DFT results

hafnium titanium sulfide (HfTiS6), two-dimensional (2D) nanosheet by DFT (PBE) (remark: doubtful) -> E_vac − E_VBM 5.7 eV
indium gallium sulfide (InGaS2), two-dimensional (2D) nanosheet, on the lattice of InGaSe2 by DFT (PBEsol) (remark: doubtful) -> E_vac − E_VBM 6.1 eV
Ge2MoCrTe6, two-dimensional (2D) nanosheet, +2% uniaxial strain in its plane, at right angles to a shortest lattice vector, other dimensions held by rVV10 -> E_vac − E_VBM 5.2 eV
ZnPbCl6, sheet by r2SCAN meta-GGA -> E_vac − E_VBM 8.3 eV
GeBi2Te4, two-dimensional (2D) nanosheet, +3% biaxial strain in its plane by HSE06@PBE -> E_vac − E_VBM 5.5 eV
Mo2SeS3, two-dimensional (2D) nanosheet, -0.8% uniaxial strain along a shortest lattice vector by DFT (PBEsol) -> E_vac − E_VBM 5.8 eV
SnAs2Se4, two-dimensional (2D) nanosheet by HSE06 hybrid DFT (remark: doubtful: the step to a band edge, which was taken from another method's bands, may not hold here) -> E_vac − E_VBM 5.5 eV
thallium iodide (TlI), two-dimensional (2D) nanosheet, +4.5% biaxial strain in its plane by PBE0@PBE -> E_vac − E_VBM 6.5 eV